Computed values

[PET-OMAD-S (machine-learned potential)] α-calcium metal, pressure: 1.5 GPa: Hill shear modulus = 9.17 GPa, VRH-averaged elastic modulus E = 24.13 GPa, stiffness matrix element C11 = 26.41 GPa, stiffness matrix element C12 = 19.38 GPa, stiffness matrix element C44 = 17.05 GPa, Poisson's ratio (Voigt–Reuss–Hill average) = 0.315 [experiment: Ca (Fm-3m) at ambient pressure: C11 = 27 GPa, C12 = 16 GPa (single crystal), C44 = 14 GPa (single crystal), Poisson's ratio = 0.31 (348 K); Ca (α (A1), Fm-3m) at ambient pressure: shear modulus = 7.9 GPa (298 K); Ca (α (Cu type, fcc), Fm-3m) at ambient pressure: Young's modulus = 19.6 GPa (348 K)]
[MACE-MPA-0 (machine-learned potential)] TiMo₂ (P-3m1): Hill shear modulus = 73.55 GPa, VRH-averaged elastic modulus E = 197.6 GPa, stiffness matrix element C11 = 304.1 GPa, stiffness matrix element C12 = 154.3 GPa, stiffness matrix element C13 = 173.8 GPa, stiffness matrix element C33 = 280.1 GPa
[Stillinger-Weber (force field)] HgZnS2 (P63mc): Hill shear modulus = 28.27 GPa, VRH-averaged elastic modulus E = 76.52 GPa, stiffness matrix element C11 = 130.3 GPa, stiffness matrix element C12 = 67.47 GPa, stiffness matrix element C13 = 64.00 GPa, stiffness matrix element C33 = 130.2 GPa
[MACE-MPA-0 (machine-learned potential)] AgCuSn₂ (P-3m1): Hill shear modulus = 18.09 GPa, VRH-averaged elastic modulus E = 49.04 GPa, stiffness matrix element C11 = 78.01 GPa, stiffness matrix element C12 = 51.78 GPa, stiffness matrix element C13 = 39.35 GPa, stiffness matrix element C33 = 92.38 GPa
[GGA-PBEsol] NaInSe₂ (R-3m), pressure: 2 GPa: Hill shear modulus = 28.93 GPa, VRH-averaged elastic modulus E = 73.05 GPa, stiffness matrix element C11 = 101.8 GPa, stiffness matrix element C12 = 35.99 GPa, stiffness matrix element C13 = 30.94 GPa
[GGA-PBEsol] MgZnSe₂ (R-3m): Hill shear modulus = 35.14 GPa, VRH-averaged elastic modulus E = 90.82 GPa, stiffness matrix element C11 = 124.0 GPa, stiffness matrix element C12 = 51.84 GPa, stiffness matrix element C13 = 42.92 GPa
[PET-OMAD-S (machine-learned potential)] rock-salt RbCl (Fm-3m): Hill shear modulus = 8.41 GPa, VRH-averaged elastic modulus E = 21.54 GPa, stiffness matrix element C11 = 37.85 GPa, stiffness matrix element C12 = 5.57 GPa, stiffness matrix element C44 = 5.27 GPa, max. Γ phonon freq. (computed cell) = 120.7 cm^-1 [experiment: shear modulus = 7.69 GPa (rock salt, 300 K, Hill average of single-crystal elastic constants, resonance), Young's modulus = 21 GPa (cubic, polycrystal, 293 K), C11 = 37.4 GPa (single crystal, 295.75 K, Brillouin scattering), C12 = 6.2 GPa (cubic, 298 K), C44 = 4.93 GPa (NaCl type, single crystal, 4.2 K)]
[PET-MAD-S 1.6 (machine-learned potential)] WTaCSi (P3m1): Hill shear modulus = 143.0 GPa, VRH-averaged elastic modulus E = 356.3 GPa, stiffness matrix element C11 = 375.7 GPa, stiffness matrix element C12 = 109.3 GPa, stiffness matrix element C13 = 183.9 GPa, stiffness matrix element C33 = 416.7 GPa
[PET-OMAD-S (machine-learned potential)] LiMgRhSn (F-43m): Hill shear modulus = 42.46 GPa, VRH-averaged elastic modulus E = 110.3 GPa, stiffness matrix element C11 = 117.7 GPa, stiffness matrix element C12 = 78.56 GPa, stiffness matrix element C44 = 70.89 GPa, Poisson's ratio (Voigt–Reuss–Hill average) = 0.299
[PET-OMAD-S (machine-learned potential)] YGaN2 (P-4m2): Hill shear modulus = 30.54 GPa, VRH-averaged elastic modulus E = 85.23 GPa, stiffness matrix element C11 = 240.2 GPa, stiffness matrix element C12 = 70.98 GPa, stiffness matrix element C13 = 106.5 GPa, stiffness matrix element C33 = 177.5 GPa
[PET-OMAD-S (machine-learned potential)] Mg₄Se₃S (Pm-3m): Hill shear modulus = 44.18 GPa, VRH-averaged elastic modulus E = 108.7 GPa, max. Γ phonon freq. (computed cell) = 241.0 cm^-1, ΔH_mix relative to MgS (Fm-3m) and MgSe (Fm-3m) = 15.41 meV/atom, Poisson's ratio (Voigt–Reuss–Hill average) = 0.230, aggregate compressional wave velocity VP = 5.689 km/s
[GGA-PBEsol] gamma-cuprous iodide: Hill shear modulus = 16.57 GPa, VRH-averaged elastic modulus E = 44.70 GPa, stiffness matrix element C11 = 61.93 GPa, stiffness matrix element C12 = 42.86 GPa, stiffness matrix element C44 = 23.99 GPa, max. Γ phonon freq. (computed cell) = 155.6 cm^-1 [experiment: C11 = 45.1 GPa (sphalerite), C12 = 30.7 GPa (sphalerite), C44 = 18.2 GPa (sphalerite)]